First-principles data

formula	method	E_rel (start = 0) [eV]
Si: the Si(001) surface with 1 P and 1 H added, and 3 Si removed, structure 6f2cbb	PBEsol	-1.23
HfO2: monoclinic HfO2 with 2 N added and 1 O removed, in charge state −2, structure bed711	PBEsol	-0.15
SiC: 4H-SiC with 1 C and 2 N added, structure 076c9a	PBEsol	0.21